Computed values

## Mg2Cr2VO2(PO4)3 [P1], temperature: 600
hybrid DFT (HSE06) results
τ_4ph⁻¹/τ_tot⁻¹ for heat-carrying phonons at T = 600 K (HSE06, Boltzmann equation): 9.4 %
Λ_50 at 600 K (phonon BTE, HSE06): 10.4 nm